LuBiAl2O6 (R3) by SevenNet-0 (machine-learned potential) => formation energy -2.71 eV/atom
InGaAl₂Sb₄ (Cm) by r2SCAN => lattice constant a 14.66 Å, lattice constant b 4.428 Å, lattice constant c 7.676 Å, β of the conventional cell 99.98 °
GeSi₅ (P1̄), arsenic atom occupying a germanium lattice site, 1-in-4 replacement by rSCAN (remark: doubtful: it includes the strain energy of another functional's geometry) => substitution energy 0.39 eV
ordered In₀.₅Ga₀.₅Se (P3m1), phosphorus atom occupying a selenium lattice site (site 3 of 4), 25% P-doped by HSE06+D3(BJ) (remark: doubtful) => net spin moment of the cell 0.125 μB, largest spin moment on one atom 0.043 μB
Li₅Bi (R32), neutral lithium vacancy (next to 3 Bi and 9 Li), 24-site supercell, μ_Bi at the Bi-rich limit by PBE => formation energy 0.14 eV
PdZnAl4 (R-3m), (11-20) surface, 8.3 Å film by PBEsol => surface energy 1.30 J/m2
InSb3Se3Te3 (P1), neutral Se-on-Sb antisite (site 3 of 3), 30-atom cell, from the pure elements by PBE+D3(BJ) => formation energy 1.09 eV
Co2ZrSi2 (I4/mmm), (100) surface, 5.6 Å film by PBE => density of states within about 0.2 eV of the Fermi level 1.044 states/eV per atom